DFT results

HSE06 run on alpha-Al₂O₃, (C_O–Ge_Al) defect complex, charge +1, spin 1, about C1 symmetry, nucleus: Al with 5 O at 1.82 to 2.04 Å and 1 C at 2.11 Å, 2.11 Å from the atom with the most spin (remark: the isotropic part lacks core polarization) finished: ²⁷Al isotropic hyperfine coupling constant = 16.1 MHz, axial part b of the aluminum-27 hyperfine interaction (A∥ = A_iso + 2b) = 4.33 MHz
r2SCAN on HSE06 geometries run on wurtzite AlN in P6₃mc, (Ga_Al–Y_Al) defect complex, charge +1, spin 1/2, about C1 symmetry, nucleus: Al with 4 N at 1.85 to 1.95 Å, 1.95 Å from the atom with the most spin (remark: the isotropic part lacks core polarization) finished: ²⁷Al isotropic hyperfine coupling constant = -19.5 MHz, axial part b of the aluminum-27 hyperfine interaction (A∥ = A_iso + 2b) = 0.64 MHz